{"compound": "WNb3HfC5", "space_group": "R3m, #160", "system": "zirconium-on-hafnium substitution (Zr(Hf)), 1 in 4", "method": "HSE06 hybrid DFT", "remark": "doubtful: the cells may differ in a second way, such as a distortion that only some of them made, so their differences needn't come from the stated change", "substitution energy [eV]": 0.02}
{"compound": "GaInSb2", "space_group": "Pmn2_1, #31", "system": "(110) face, 8.7 Å film", "method": "HSEsol", "computed smallest direct gap [eV]": 1.081, "measured": "bulk Ga0.5In0.5Sb (alloy, F-43m): band gap = 0.43 eV"}
{"compound": "Sr2PbO4-type cadmium stannate", "system": "neutral interstitial aluminum atom (Al(i)), 28-atom cell, from the pure elements", "method": "vdW-DF3-opt2", "remark": "doubtful: it includes the strain energy of another functional's geometry", "formation energy [eV]": 0.64}
{"compound": "Y5TeSe5", "space_group": "C2/m, #12", "method": "SevenNet-0 (machine-learned potential)", "remark": "without LO-TO splitting", "highest zone-center phonon [cm-1]": 222}
{"compound": "GaZn2CaSi", "system": "(100) surface slab, about 8 Å thick (on the ordered crystal's own axes)", "method": "HSE06 hybrid DFT", "remark": "doubtful", "density of states within about 0.2 eV of the Fermi level [states/eV per atom]": 0.244}
{"compound": "MnCuGa", "space_group": "P-6m2", "system": "(11-20) surface, 8.1 Å film", "method": "HSEsol", "remark": "doubtful: it includes the strain energy of another functional's geometry", "surface energy [J/m2]": 1.42}
{"compound": "HInO2", "space_group": "P2_13, #198", "system": "neutral vacant hydrogen site (Va(H)), 64-atom cell", "method": "optB86b-vdW", "computed widest gap near the Fermi level [eV]": 1.070, "computed gap between filled and empty levels [eV]": 1.070, "measured": "undoped HInO2 (phase not stated): band gap = 3.7 eV"}
{"compound": "Zn2Hg4Se3Te3", "space_group": "Pm, #6", "system": "arsenic-on-selenium substitution (As(Se)) (site 1 of 3), 1 in 6", "method": "PET-OMat-S+D3(BJ) (machine-learned potential)", "substitution energy [eV]": 1.02}
{"compound": "Ge3Bi2Te6", "space_group": "Cm, #8", "system": "selenium-on-tellurium substitution (Se(Te)) (site 4 of 6), 1 in 18", "method": "r2SCAN+rVV10", "substitution energy [eV]": -0.34}
{"compound": "LuKO2", "space_group": "R-3m, #166", "method": "r2SCAN meta-GGA", "computed smallest direct gap [eV]": 4.303}
{"compound": "Mg2CdZnO4", "space_group": "P3m1", "method": "r2SCAN meta-GGA", "volume [Å³/atom]": 12.9}
{"compound": "Sc2AsO", "space_group": "R-3m, #166", "method": "HSE06 hybrid DFT", "formation energy [eV/atom]": -2.04}